| compound | space group | theory | computed bandgap energy [eV] |
|---|---|---|---|
| KCsPH | P3m1, No. 156 | HSE06 hybrid DFT | 1.99 |